| compound | method | result |
|---|---|---|
| adsorbed Cl atom on an isolated MoS2 monolayer (2H polytype) with both in-plane lattice constants expanded by 4% | dielectric-dependent range-separated hybrid r2SCAN | most stable charge state for E_F at midgap 0.00 e; largest stable q (signed) 1 e; lower end of the range of stable charges -1 e |
| Mg on Se's site in free-standing monolayer 2H-WSe2 | r2SCAN+rVV10 | most stable charge state for E_F at midgap 0.00 e |